a free-standing (112) film of 8 cation layers cut from tetragonal (P42/nmc) HfO2, indexed on a 3.6 × 3.6 × 5.2 Å cell, with 1 H2O taken up on each face per 36 Å² cell / r²SCAN+rVV10 (remark: the same calculation in HSE06 missed its lab check; it may have no barrier to the lower form; sensitive to the arrangement of H; only metastable; the k-mesh can miss a band edge) / ionization energy (IE) from the bulk VBM to the mean vacuum level of the two faces: 7.83 eV
t-Hf$_{0.5}$Zr$_{0.5}$O$_{2}$ (101) slab in vacuum (P42/nmc, 3 cation layers), 3.6 × 3.6 × 5.2 Å cell setting, Hf/Zr ordered in alternate layers, 4 O removed per 45 Å² of each surface and 2 F added per atom removed / r²SCAN+rVV10 (remark: the same calculation in HSE06 missed its lab check; it may have no barrier to the lower form; only metastable; the k-mesh can miss a band edge) / ionisation energy from the bulk band edge (face with the higher vacuum level): 10.47 eV / bulk-referenced IP of the surface with the lower vacuum energy: 10.41 eV